r2SCAN predicts that Sc2InGaN4 (No. 6) has a calculated E_gap of 1.8 eV.
PET-OMat-S+D3(BJ) (machine-learned potential) gives Sc2S2Se (No. 166) a bulk modulus B of 42 GPa.
r2SCAN predicts that AlB4NP4 (No. 160) (10 GPa) (remark: doubtful: the k-mesh, or the interpolation on it, may be too coarse) has a cell parameter a of 3.077 Å and a length of lattice vector c of 40.67 Å.
r2SCAN gives Sc2CuAgO4 (No. 12) (3 GPa) an effective mass of electrons of 0.68 mₑ.